BEEF-vdW run on HfNbGe2 in R-3m, no. 166 finished: cell volume per atom = 19 Å^3/atom